Formula	Symmetry	Functional	Result
CdSnAsSb	R3m	DFT (LDA)	calculated energy gap 0.00 eV
hexagonal Zr₄B₂SnGe	P6̄m2	DFT-HSE06	density of electronic states g(E) within roughly 0.2 eV on either side of the Fermi level 0.237 states/eV per atom